{"compound": "amorphous InGaO_x (In/Ga = 1/1)", "system": "In atom (neighbours O at 2.00, 2.03, 2.06 and 2.09 Å; nearest metal Ga at 3.23 Å; 2.26 Å from the defect) at an O vacancy (charge +2; the missing O was bonded to 3 In and 1 Ga; nearest metals In at 2.3 Å, Ga at 2.4 Å, In at 2.6 Å, In at 2.8 Å and In at 3.8 Å)", "method": "HSE06 ΔSCF on r2SCAN geometries", "remark": "not checked against measurements; a learned potential made the glass; without the cell's charged background, about 0.2 eV higher per unit of positive charge", "core-electron binding energy shift ΔCEBE of In 3d from the In mean in the defect-free film [eV]": 0.63}
{"compound": "nitrided SiO2 on Si(001)", "system": "N atom (bonded to 3 Si at 1.73 to 1.75 Å; 2.7 Å from the defect's centre; 0.3 Å into the amorphous SiO2 from the interface) at a regular Si-Si bond with added O (charge 0; 1.1 Å into the Si from the interface) in a stack", "method": "PBEsol ΔSCF on HSE06 geometries", "remark": "atoms' shifts narrowly missed their lab check; one small model of the interface", "N 1s BE shift vs. the same atom without the defect [eV]": -0.02, "initial-state term of ΔE_B(N 1s) relative to the same atom in the defect-free model [eV]": -0.16, "N 1s chemical shift due to final-state effects, relative to the same atom in the defect-free system [eV]": 0.14}
{"compound": "bare TiN(100)", "system": "Al atom (in C2H6Al; bonded to 2 C, and to N and Ti of the surface) of the adsorbed product of the step AlMe3 → AlMe2* + Me*, coverage 0.86 per nm²", "method": "r2SCAN ΔSCF on r2SCAN+rVV10 geometries", "remark": "its lab check passed, but had no case like this; the program warned about the relaxation's electronic state; its calibration, in a metal, may not carry over; the product may have lower forms", "E_B(Al 2p3/2) (E_F = 0, calibrated to one experimental line) [eV]": 72.56}
{"compound": "interstitial F in the subsurface of Si/Ti-terminated TiSi(210)", "system": "axes b < c < a, 1.0 F atoms/nm², most stable site up to 2.15 Å deep", "method": "rev-vdW-DF2", "remark": "a host atom moved far off its site", "lowest of the three F normal-mode frequencies in a rigid host [cm⁻¹]": 224, "vibrational wavenumber of F in the frozen host (intermediate mode of three) [cm⁻¹]": 309, "largest of the three fluorine vibration frequencies in the rigid-lattice approximation [cm⁻¹]": 407}
{"compound": "V at the coincidence interface of Ru(0001) with Ti-terminated TiN(111)", "system": "most stable site, one solute atom per 1.01 nm², matched at 16:13 surface cells, rotated by 13.9°, TiN strained by 0.3% and 0.3%", "method": "r2SCAN meta-GGA", "remark": "an idealized interface, with no sites tried inside the TiN", "nearest Ru neighbor distance of the V solute [angstrom]": 2.56, "q_Bader of the V solute [e]": 1.18, "Hirshfeld-projected local moment on the V impurity atom [μB]": 0.00, "Voronoi volume of the V solute [Å³]": 13.4}
{"compound": "TiN(001)/m-HfO₂(010)/TiN(001) stack with 7.5 extra O atoms per nm²", "system": "Hf atom (bonded to 6 O at 2.02 to 2.19 Å; 2.0 Å from the defect's centre; 3.4 Å into the monoclinic HfO2(010) from the electrode's outer plane) at an O vacancy (4.1 Å into the monoclinic HfO2(010) from the electrode's outer plane) in a stack", "method": "r2SCAN ΔSCF", "remark": "atoms' shifts narrowly missed their lab check; one small model of the interface; includes a wider rearrangement of the stack; atoms move off their sites; the defect has rebonded away from its first site; a lower structure may be missing; the shift's zero is unsure by a few tenths of an eV; the frozen core made Hf's shifts 21% too large in test molecules", "Hf 4f core-level shift relative to the mean binding energy 3 to 5.5 Å from the metal in defect-free monoclinic HfO₂(010) [eV]": 0.21}
{"compound": "wurtzite GaN", "space_group": "P63mc", "system": "Al on Ga's site next to In on Ga's site, charge 0, atom: N with 1 Al at 1.87 Å, 2 Ga at 1.93 to 1.94 Å and 1 In at 2.11 Å, 1.9 Å from the defect", "method": "PBEsol ΔSCF on r2SCAN geometries", "remark": "such values missed their lab check", "ΔE_B(N 1s) relative to the perfect crystal [eV]": -0.26}
{"compound": "ZnO", "system": "As_Zn defect, M_tot = 0 μ_B at q = +3, M_tot = 1 μ_B at q = +2", "method": "r2SCAN meta-GGA", "remark": "one charge is never the lowest (negative U); from an extrapolated curve; such values missed their lab check", "energy released on relaxing charge state +2 from the equilibrium geometry of charge state +3 to its own [eV]": 0.78, "Huang–Rhys factor on the q = +2 potential energy surface, starting from the q = +3 structure": 23}
{"compound": "otherwise H-passivated Si(001)-(2×1) surface", "system": "band of the symmetric Si-H stretch of SiH3 bonded to Ge (one mode per cell) at the reacting site after the step SiH3CH3(g) → SiH3* + CH3* (at the two atoms of one dimer (bare Si and bare Ge)), cell area 2.4 nm²", "method": "GGA-PBEsol", "remark": "the product may have lower forms", "average length of the stretching bonds [angstrom]": 1.499}
{"compound": "N_O near the SiO₂/GaN heterointerface on the polar faces", "system": "interface 2, GaN (0001̄) (N face)/amorphous SiO₂, d = 2.6 Å into the SiO₂, site bonded to 2 Si atoms", "method": "HISS", "remark": "one site in one model; includes a wider rearrangement of the stack; not converged with the cell's size; the same calculation in HSE06 missed its lab check", "Hubbard U of the defect level, U_eff, with q = +2 as the middle charge state [eV]": 0.56, "Hubbard U of the defect level, U_eff, with q = +1 as the middle charge state [eV]": 0.36}
{"compound": "pristine rhodium (111) substrate", "system": "Cl atom (in Cl2OW; bonded to W) of reacted WOCl4 (split into Cl2OW (on Rh) and 2 × Cl (on Rh)), 1.01 nm⁻² coverage", "method": "RPBE ΔSCF on r2SCAN+rVV10 geometries", "remark": "not checked against measurements; other products may be lower", "Cl 2p3/2 binding energy shift relative to Cl bonded to W in gas-phase WOCl₄ (work function of the adsorbate-free surface added) [eV]": -2.21}
{"compound": "thermal ALD cycle for Ni₂Al₃ on the Al-terminated (101̄1) face of Ni₂Al₃ (first half-cycle Ni(Me-amd)2, second half-cycle AlH(CH₃)₂)", "system": "doses: 10 Pa for 2 s then 100 Pa for 10 s, with 5 s purges, Me-amd: N,N'-dimethylacetamidinate", "method": "a mean-field microkinetic model on r2SCAN+rVV10//rev-vdW-DF2 (worse than guessing on published processes)", "remark": "this model missed its lab check; growth from the precursor alone may be false; the precursor already loosens a ligand as it lands; the model has no sink for the precursor's carbon, so any that stays limits growth; saturation is unsure, as dense layers rebuild the surface; the cycles deposit an excess of the co-reactant's metal, off the film's composition, with solid AlN favoured; the amount may depend on the film's assumed reach; the co-reactant alone keeps depositing its own metal; not yet steady", "net Al atom uptake per ALD cycle at 300 °C [atoms/nm²]": 63000, "net Ni atom uptake per ALD cycle at 300 °C [atoms/nm²]": 5.9}
{"compound": "am-HfO₂ with a surface F concentration of 6.7 at./nm²", "system": "surface Hf atom (bonded to 3 O and 3 F; 2.7 Å below the adsorbate-free surface's top heavy atom) beside intact adsorbed H2O2, 0.84 nm⁻² coverage", "method": "r2SCAN ΔSCF on r2SCAN+rVV10 geometries", "remark": "its lab check passed, but had no case like this; one small patch, and a learned potential made the glass; the surface is metastable, as it has a lower form; its calibration, in a metal, may not carry over; a bond of the surface opens; less sure for a transition metal in a compound", "Hf 4f7/2 core ionization energy (relative to the vacuum level of the surface with no adsorbate, calibrated using one experimental peak) [eV]": 22.76}
{"compound": "amorphous SiO2 with 4.1 F per nm²", "system": "etch step (*O)2SiF2 + HCl(g) → (*O)SiClF2 + *OH (HCl breaking the Si-O back bond; once the site has reacted with 1 HF), at the Si that starts bonded to F at 1.56, F at 1.57, O at 1.60 and O at 1.60 Å, whose 1.60 Å bond breaks, 1.45 nm² cell", "method": "r2SCAN+rVV10", "remark": "not checked against measurements; one patch of a glass that a learned potential made; one site of one small amorphous model; the surface is metastable, as it has a lower form", "energy change on adsorption of the intact reactant (negative if bound) [eV]": -0.26, "reaction energy from separated reactants to product [eV]": 0.14, "ΔE_r for the best of the sites examined (separated reactants to product) [eV]": -0.17}
{"compound": "InGaZnO₄ in the amorphous state", "system": "reaction In-O + H2S → In-SH + H-O of one molecule with one In-O bond, at one 2.07 Å bond picked for a low transition state and for a low product, with the attacked In bonded to 5 O, and the leaving O to 1 Zn, 2 Ga and 1 In at angles of 93°, 117° and 129° to the bond", "method": "r2SCAN+rVV10", "remark": "a learned potential made the glass; the molecule splits at another bond first; the attacked bond doesn't fully break", "computed Γ-point band gap of the product supercell [eV]": 1.30}
{"compound": "(Al, Mo) co-doped rutile TiO₂ with 2 Al and 1 Mo on Ti sites in 8 formula units", "system": "lowest-energy configuration found, relaxed to zero stress, space group C2, parent rutile axes with a ≤ b", "method": "GGA-PBEsol", "remark": "not checked against measurements; functionals give different space groups; the cell is polar, so this may be a frozen ferroelectric's response; undoped rutile TiO2 comes out much too soft; includes local shifts around the defects", "formal-charge ionic polarization [μC/cm2]": 10.2}
{"compound": "F on O's site in amorphous Ga-Zn oxide (Ga:Zn = 1:2)", "system": "at an O site originally bonded to Ga at 1.92 Å, Zn at 1.96 Å, Zn at 1.99 Å, Zn at 2.09 Å", "method": "HSE06 (relaxed in HSE06)", "remark": "a learned potential made the glass; not checked against measurements; one site in one model; includes a lasting rearrangement of the glass", "Fermi level, counted upwards from the conduction band minimum, at which the ion takes two electrons and parts into a neutral O vacancy and a distant ion (charge +1) [eV]": -0.08}
{"compound": "amorphous GaZnO_x (Ga/Zn = 5/1)", "system": "O atom (bonded to 2 Ga and 1 Zn; 3.53 Å from the defect) at an O vacancy (charge 0; the missing O was bonded to 3 Ga; nearest metals Ga at 1.2 Å, Ga at 1.7 Å, Ga at 2.6 Å, Ga at 3.1 Å and Ga at 3.1 Å)", "method": "LAK on r2SCAN geometries", "remark": "such values missed their lab check; a learned potential made the glass; includes a lasting rearrangement of the glass", "¹⁷O quadrupolar coupling constant C_Q [MHz]": 5.04}
{"compound": "clean RuAl(110) surface", "system": "ordered monolayer of the phosphonic acid C6H2F5O3P (R-PO(OH)2 → RPO3H* + ½ H2, R = pentafluorophenyl), coverage 2.66 molecules nm⁻², 1 per surface cell", "method": "rev-vdW-DF2", "remark": "r2SCAN+rVV10's magnetism here may be an artefact", "mean molecule–substrate bond count [per molecule]": 2, "mean bonding distance between oxygen in the molecule and ruthenium in the surface [angstrom]": 2.17}
{"compound": "β-Si3N4", "space_group": "P63/m", "system": "Mg on Si's site next to Si on N's site, on the N site with 3 Si neighbours at a mean 1.73 Å, net spin 1 μB at charge 0 and 0 μB at charge -1, in a metastable form at charge 0", "method": "DD-r2SCAN", "remark": "it has rearranged away from the named sites; such barriers missed their lab check, and real ones can be far lower", "height of the crossing point above the initial-state minimum in the configuration coordinate diagram, electron capture at q = 0 [eV]": 1.17, "Marcus barrier height for electron trapping at the defect with charge 0 [eV]": 0.73, "Marcus-theory energy barrier to hole capture, initial charge -1 [eV]": 2.10}
{"compound": "amorphous In-Ga-Zn-O (In:Ga:Zn = 4:2:3)", "system": "O atom (of those within 4 Å) whose 1s level changes most at an O vacancy holding one H (charge -1; with two electrons trapped on metals)", "method": "LAK on r2SCAN geometries", "remark": "such values missed their lab check; a learned potential made the glass; most sites may ionize in a larger cell; some sites include a lasting rearrangement of the glass; most sites are probably less stable than at charge +1", "¹⁷O C_Q magnitude (mean of 23 sites) [MHz]": 3.65, "min abs(C_Q) of ¹⁷O over 23 sites [MHz]": 1.69, "unsigned ¹⁷O QCC (C_Q), max. over 23 sites [MHz]": 5.30, "variability (1 SD) in the magnitude of the ¹⁷O QCC (C_Q) across 23 sites [MHz]": 1.19, "size of the quadrupole coupling C_Q of ¹⁷O, mean over the 3 sites where it's bonded to 2 In, 1 Ga and 1 Zn [MHz]": 2.38, "average absolute quadrupolar coupling constant C_Q of O-17, 5 sites bonded to 3 In [MHz]": 3.78}
{"compound": "unsupported (100) nanosheet comprising 6 cationic layers of orthorhombic Pca21-ZrO₂", "system": "spontaneous polarization along c, 1×2 cell, bare surfaces, co-doped with 1 La (on Zr) and 1 F (on O) per 51 Å², dopants in the subsurface (second) cation plane", "method": "one-shot HSE06 on r2SCAN+rVV10 orbitals and geometries", "remark": "not checked against measurements", "E_sol(La), hexagonal La₂O₃ and HF consumed, monoclinic ZrO₂ and H₂O released [eV per La]": -0.813}
{"compound": "InAl₃As₄", "space_group": "P4̄3m, cubic", "system": "Li_Al defect, ordered alloy", "method": "DD-RSH-CAM", "remark": "a further charge may be stable", "maximum stable charge state [e]": 0.00, "lowest stable charge state [e]": -2}
{"compound": "m-ZrO₂", "system": "Cl_O defect, at the O site with 3 Zr neighbors (average distance 2.09 Å), spin moment 1 μB in the 0 charge state and 0 μB in the -1 charge state", "method": "r2SCAN meta-GGA", "remark": "one charge would lose its carrier to a band; the host also self-traps holes; such energies were too low in their lab check", "photon energy of vertical emission on hole capture at charge -1, if radiative [eV]": 3.86}
{"compound": "anatase cell of 16 TiO₂ units in which gadolinium replaces 1 of the titanium atoms and fluorine replaces 1 of the oxygen atoms", "system": "lowest in energy of the arrangements tried, cell shape and volume relaxed", "method": "r2SCAN+rVV10", "remark": "this method missed its lab check; the rutile cell can't hold a distortion that may lower it; these methods wrongly put other TiO2 phases below rutile", "E_rel (rutile reference) [meV per formula unit]": -8.3}
{"compound": "amorphous In-Ga-Zn-O (In:Ga:Zn = 3:1:2)", "system": "In atom (neighbours O at 2.05, 2.06, 2.13, 2.17 and 2.20 Å; nearest metal In at 3.38 Å; 5.12 Å from the defect) at an O vacancy with one H 2.7 Å away (charge 0; as H on metal; the missing O was bonded to 1 In, 1 Ga and 2 Zn; the metals nearest to the vacant site are Ga at 1.7 Å, In at 2.0 Å, Zn at 2.8 Å, Zn at 3.0 Å and Zn at 3.0 Å)", "method": "HSE06 on r2SCAN geometries", "remark": "not checked against measurements; a learned potential made the glass; it may ionize in a larger cell; this method's Ga and In couplings were 30 to 70% too small in two measured radicals; the isotropic part lacks core polarization; this form is never the stable one in HSE06", "¹¹⁵In isotropic hyperfine coupling constant [MHz]": 96.0, "¹¹⁵In hyperfine interaction along the principal axis of weakest coupling [MHz]": 93.0, "¹¹⁵In HFCC (intermediate-magnitude principal component) [MHz]": 93.0, "¹¹⁵In A-tensor principal value (largest by absolute value) [MHz]": 102}
{"compound": "GaP", "system": "Hf_Ga defect, charge -1, spin 1, about C3v symmetry, nucleus: Hf with 4 P at 2.48 to 2.49 Å, part of the defect and with the most spin", "method": "r2SCAN on HSE06 geometries", "remark": "hardly checked against measurements for such a metal; the orbital term is left out, and may be large; the isotropic part lacks core polarization", "isotropic hyperfine coupling constant of ¹⁷⁷Hf [MHz]": 5.74, "¹⁷⁷Hf anisotropic hyperfine parameter b (A∥ = a + 2b) [MHz]": -0.62}
{"compound": "O vacancy near the interface of SiO₂ on the polar faces of Al₀.₂₅Ga₀.₇₅N", "system": "5.6 Å on the a-SiO₂ side of interface 1, Al₀.₂₅Ga₀.₇₅N(0001) metal face, site bonded to 2 Si atoms", "method": "HSE06 hybrid DFT", "remark": "one site in one model", "spin-only total magnetic moment of the supercell, charge state +1 [μB]": 1, "minimum Si–Si distance across the vacancy (q = +1) [angstrom]": 5.11, "largest Hirshfeld atomic magnetic moment, on Si, in charge state +1 [μB]": 0.67}
{"compound": "zircon-type ZrSiO₄", "system": "Y_Zr–Hᵢ, lowest-energy configuration for each charge state", "method": "HSE06 hybrid DFT", "remark": "the pair may not be bound; not checked against measurements", "minimum principal component of the elastic dipole tensor, charge state -2, Fermi level at the valence band maximum (positive for expansion) [eV]": 10.5, "intermediate principal double-force moment of the defect (elastic dipole, positive = expansive), charge -2, Fermi level at the top of the valence band [eV]": 17.2, "largest principal value of the elastic dipole tensor in charge state -2 with the Fermi level at the VBM (positive for lattice expansion) [eV]": 25.3}
{"compound": "amorphous InGaO_x (In/Ga = 1/5)", "system": "O atom (neighbours Ga at 1.85 Å (which has 5 O), Ga at 1.87 Å (5 O), Ga at 1.88 Å (3 O); 5.05 Å from the defect) at an O vacancy holding one H (charge 0; as H on metal; the missing O was bonded to 3 Ga; nearest metals Ga at 2.1 Å, Ga at 2.3 Å, Ga at 2.5 Å, Ga at 3.2 Å and In at 3.4 Å)", "method": "LAK on r2SCAN geometries", "remark": "a learned potential made the glass; this form is never the stable one in HSE06", "s-projected atomic spin population (PAW sphere) [electrons]": 0.003, "l = 1 projected spin population in the atom's PAW augmentation sphere [electrons]": 0.052}
{"compound": "h-BN", "space_group": "P6₃/mmc, hexagonal", "system": "C_B–V_B, at the measured lattice, charge -1, spin 1/2, about Cs symmetry, nucleus: N with 2 B at 1.38 to 1.40 Å, 2.52 Å from the atom with the most spin", "method": "HSE06 hybrid DFT", "local p-channel spin population (PAW-sphere projection) [electrons]": 0.305}
{"compound": "the reaction Hf(CH3O)(MeCp)2N* + H* → Hf(MeCp)2N* + CH3OH* on Hf/N-terminated HfN(100)", "method": "harmonic transition-state theory on r2SCAN+rVV10//rev-vdW-DF2", "remark": "the same calculation in rev-vdW-DF2 missed its lab check on barriers; an adsorbate's ring lies on the surface, and has nearly left its metal; a much lower path may exist", "common logarithm of the rate constant of the back reaction in s⁻¹ per site, at 300 °C and unit coverages": 0.7}